Simulation summary

Crystal	Space group	Case	Method	Remark	Result
transfer of one hydrogen atom from AlH(CH3)2* to the surface, leaving Al(CH3)2*, on Al/Rh-terminated RhAl(110) at an initial coverage of 15.8 Al* per nm²	-	supercell area of 1.01 nm²	optB88-vdW//rev-vdW-DF2	the same calculation in rev-vdW-DF2 missed its lab check on clean surfaces' barriers; the surface itself rearranges	forward activation barrier from the adsorbed reactant 0.32 eV; Ea,rev (from separately adsorbed products) 0.09 eV; saddle-point energy with respect to the gaseous reactant -1.23 eV
perovskite-phase BaZrO3 with La occupying 1 of the Ba sites and N occupying 1 of the O sites in 8 formula units	-	lowest-energy config. found, stress = 0, SG C2, pseudocubic a ≤ b ≤ c	PBEsol on r2SCAN+rVV10 geometries	this method missed its lab check	high-frequency dielectric constant along a 5.10; ε^∞_bb 5.10; high-frequency dielectric constant along c 5.29
bare Rh(111)	-	Cl atom (bonded to Mo, and to Rh of the surface; one of 2 alike) of intact adsorbed MoCl5, coverage 1.01 per nm²	r2SCAN on r2SCAN+rVV10 geometries	includes a rearrangement of the slab	ground-state Bader charge of Cl -0.44 e; final-state Bader charge of Cl, including the core-hole charge 0.00 e; increase in the adsorbate's Bader electron population with the core hole (an overestimate of the charge transfer) 0.73
clean Ti(0001)	-	surface Ti atom (bonded to H and 9 Ti, and to O of the adsorbate; 0.1 Å above the adsorbate-free surface's top heavy atom; one of 2 alike) beside reacted EtOH (split into C2H5O (on Ti) and H (on Ti)), surface coverage 0.84 nm⁻²	RPBE ΔSCF on r2SCAN+rVV10 geometries	its lab check passed, but had no case like this; other products may be lower	Ti 2p3/2 core-level binding energy relative to EF (calibrated against one experimental peak) 453.92 eV; XPS chemical shift of Ti 2p3/2 from the substrate component 0.18 eV
the reaction CHOH* → COH* + H* on Al/Ru-terminated RuAl(110)	-	-	r2SCAN+rVV10//rev-vdW-DF2	the same calculation in rev-vdW-DF2 missed its lab check; the saddle is mainly another motion than the bond's breaking; the slab's lower magnetic state isn't used	forward activation barrier from the adsorbed reactant 0.36 eV
non-polar orthorhombic Hf0.75Zr0.25O2 (space group Pbcn) doped with 6.25 cat.% La and charge-balanced by oxygen vacancies on 1.56% of oxygen sites	-	zero pressure, one Hf23Zr7La2O63 SQS	GGA-PBEsol	not checked against measurements	calculated VBM–CBM gap (counting any defect levels) 3.49 eV
clean α-Al2O3(1-102)	-	Cl atom (bonded to Al of the surface) of reacted SiMe3Cl (split into C3H9Si (on O) and Cl (on Al)), surface coverage 0.82 nm⁻²	HSE06 ΔSCF on r2SCAN+rVV10 geometries	its lab check passed, but had no case like this; other products may be lower	Cl 2p3/2 binding energy (referenced to the vacuum level of the adsorbate-free surface, calibrated to one measured line) 202.97 eV
hydroxylated cubic bixbyite In2O3(111) with 3.4 bridging OH groups per nm²	-	reaction O-H* + Ta(NMe2)5 → O-Ta(NMe2)4* + HNMe2 (first ligand exchange), 1.78 nm² supercell	rev-vdW-DF2//r2SCAN+rVV10	not checked against measurements	E_ads before reaction (negative = bound) -1.14 eV; overall reaction energy, from separated reactants to separated products -1.19 eV; reaction energy for the lowest-energy site found, between separated reactants and separated products -1.59 eV
molybdenite (molybdenum disulfide)	No. 194	S-site Se complexed with S-site N, 2H polytype, at the measured lattice, charge 0, C1 symmetry, local vibrational mode: the 3rd highest of 4	GGA-PBEsol	-	harm. freq. 554 cm⁻¹
gaseous TiF4(PH3)	-	name: tetrafluoro(phosphine)titanium	CCSD(T)//ωB97X-D3(BJ)	not checked against measurements; a large triples correction	vertical detachment energy of the anion (weakly bound fragments) 2.82 eV
WC-type tantalum nitride	-	vacancy-mediated Au diffusion on the Ta sublattice, path: the lowest for long-range travel within one plane	GGA-PBEsol	a rival form or path lies close; not checked against measurements	activation energy for migration under hydrostatic strain, volume change -1.5% 2.968 eV; activation energy for migration under hydrostatic strain, volume change +1.5% 2.898 eV; Em at -2% biaxial (001) in-plane strain 3.123 eV; Em at +2% biaxial (001) in-plane strain 2.711 eV; migration energy at -1% strain under uniaxial stress along [100], most favorable orientation 2.843 eV; migration energy at +1% strain under uniaxial stress along [100], most favorable orientation 2.833 eV
a 4-atom Bi cluster on monolayer 1T-SnS2	-	lowest form found, unreacted with the surface	rev-vdW-DF2	the same calculation in r2SCAN+rVV10 missed its lab check; the intact adatom is only metastable	Eb = [n E_adatom/slab − E_cluster/slab − (n − 1) E_slab]/n 1.00 eV; ΔE for detaching one adatom to infinite separation on the surface 1.45 eV
amorphous In-Ga-Zn oxide (In:Ga:Zn = 2:1:1)	-	O atom (neighbours In at 2.05 Å (which has 4 O), In at 2.07 Å (5 O), In at 2.12 Å (5 O); 2.22 Å from the defect) at an O vacancy (charge +2; the missing O was bonded to 2 In and 2 Ga; nearest metals In at 2.2 Å, In at 2.5 Å, Ga at 2.5 Å, Ga at 2.6 Å and In at 3.0 Å), 1 eV broadening, energy scale calibrated to ZnO's measured peak	r2SCAN with half a core hole	such values missed their lab check; a learned potential made the glass; includes a lasting rearrangement of the glass	photon energy at which the O K-edge absorption cross section first reaches 0.25 Mb 531.34 eV; O K-edge XAS centroid (528–548 eV) 538.50 eV; energy of the 1st of 3 peaks in the oxygen K-edge X-ray absorption spectrum 533.0 eV; photon energy of O K-edge absorption peak 2 of 3 538.4 eV; O K-edge photoabsorption peak location (no. 3 of 3) 546.1 eV
amorphous InGaZnO4	-	Zn atom (neighbours O at 1.93, 2.04 and 2.04 Å; H at 1.69 Å; nearest metal Zn at 2.70 Å; 1.69 Å from the defect) at an O vacancy holding one H (charge 0; as H on metal; the missing O was bonded to 1 Ga and 3 Zn; nearest metals Zn at 1.7 Å, Zn at 1.9 Å, Ga at 2.1 Å, Zn at 2.2 Å and In at 3.4 Å)	r2SCAN meta-GGA	a learned potential made the glass; it may ionize in a larger cell; this form is never the stable one in HSE06	s contribution to the local spin moment in the PAW sphere -0.004 electrons; p-electron spin moment of the atom within its PAW sphere 0.014 electrons; on-site d spin population (PAW sphere) 0.029 electrons
hydroxylated (001) surface of monoclinic HfO2 with 7.6 bridging OH groups per nm²	-	Zn atom (in C2H5Zn; bonded to C, and to 3 O of the surface) of the adsorbed product of the step O-H* + ZnEt2 → O-ZnEt* + C2H6, surface coverage 0.95 nm⁻²	PBEsol ΔSCF on r2SCAN+rVV10 geometries	not checked against measurements; the product may have lower forms	core-level Zn 2p3/2 binding-energy shift relative to Zn bonded to 2 C in gaseous ZnEt2 -2.08 eV
gas-phase ligand exchange Rh(EtCp)(CO)2 + Al(CH3)3 → Rh(CH3)(CO)2 + Al(EtCp)(CH3)2	-	-	ωB97M-V//ωB97X-D3(BJ)	-	quantum tunnelling correction factor at 100 °C from the Eckart model for the highest transition state 1; quantum tunnelling correction factor at 200 °C from the Eckart model for the highest transition state 1; quantum tunnelling correction factor at 300 °C from the Eckart model for the highest transition state 1; quantum tunnelling correction factor at 400 °C from the Eckart model for the highest transition state 1
Si dangling bond (backed by three O) with Sb in place of the Si near the interface of SiO2 on Si(110)	-	4.3 Å into the a-SiO2 from interface 2	HSE06 hybrid DFT	one site in one model; shallow levels aren't counted	single stable charge state over the full range of EF in the Si gap 0.00 e
HfZrO4	P-1	Co on Hf's site, an ordered alloy	HSE06 hybrid DFT	less sure for a partly filled d or f shell; the host's gap may be too narrow; this method missed its lab check	(−/2+) level relative to the valence band maximum 0.88 eV; (−/2+) level's depth below the conduction band minimum 4.57 eV; (2−/−) level relative to the valence band maximum 2.07 eV; (2−/−) level's depth below the conduction band minimum 3.37 eV
amorphous In-Ga-Zn oxide (In:Ga:Zn = 10:1:1)	-	In atom (bonded to 6 O; 2.76 Å from the defect) at interstitial H (charge -1; as a hydroxyl; nearest metals In at 2.7 Å, In at 2.8 Å, Zn at 2.9 Å, In at 3.2 Å and In at 3.3 Å)	LAK on r2SCAN geometries	such values missed their lab check, which had only other elements; a learned potential made the glass; it may ionize in a larger cell; metals trap two of the electrons, and in HSE06 such forms are almost never as stable as charge +1	nuclear quadrupole interaction constant C_Q(¹¹⁵In) 252 MHz
4H-SiC	P63mc	Si on C's site next to interstitial O, 4H polytype, charge -2, on the C site with 4 Si at 1.88 to 1.90 Å, atom: Si with 4 Si at 2.13 to 2.16 Å and 1 O at 2.21 Å, part of the defect	r2SCAN ΔSCF	such values missed their lab check; the frozen core may make Si's shifts 10 to 20% too large	Si 2p binding energy minus its site-averaged value in the defect-free lattice -4.04 eV; initial-state term of ΔEB(Si 2p) (reference: mean over Si sites in the perfect lattice) -3.66 eV; final-state relaxation contribution to the Si 2p BE shift from the perfect-lattice Si site average -0.38 eV
α-cristobalite SiO2(101) with 4.9 single silanols per nm²	-	band of the bend of OH bonded to Si (the higher in wavenumber of 2 such; one mode per cell) at the reacting site after the step O-SiH2I* + H2O → O-SiH2(OH)* + HI (earlier: SiH2I2 binds at O-H and loses I as HI), 1.6 nm² cell	rev-vdW-DF2	such values missed their lab check in r2SCAN+rVV10; the product may have lower forms	harm. freq. 1107 cm⁻¹
the reaction Mo(NH2)(PF3)4* → Mo(PF3)4* + NH2* on Mo/N-terminated β-Mo2N(001)	-	-	optB88-vdW//rev-vdW-DF2	this method puts whole depositions too far uphill	reaction energy relative to isolated adsorbed species, without coadsorbate interactions -0.10 eV
deprotonation of [WO2(C2H3O2)(OH)(H2O)2] to [WO2(C2H3O2)(OH)2(H2O)]⁻ and H⁺ in aqueous solution	-	ligand, in any protonation state: acetate	PBE0-D3(BJ)/SMD//B3LYP-D4 with 12 explicit outer waters	the same calculation in ωB97M-V/SMD missed its lab check; the method's mean absolute error on like measurements is 2.2 log units	−log Ka at 25 °C 3.6
isolated Mo adatom on Co(0001) with 25% Ag in the top layer	-	-	transition-state theory on r2SCAN+rVV10 with RPBE's prefactor	not checked against measurements; functionals disagree on its spin; the added element's arrangement is assumed; the prefactor is assumed, and may be tenfold off	rate per path of the adatom exchange mechanism with a surface-layer atom at 25 °C 4.6e-07 s⁻¹; rate per path of the adatom exchange mechanism with a surface-layer atom at 100 °C 0.0032 s⁻¹; rate per path of the adatom exchange mechanism with a surface-layer atom at 250 °C 79 s⁻¹; rate per path of the adatom exchange mechanism with a surface-layer atom at 400 °C 22000 s⁻¹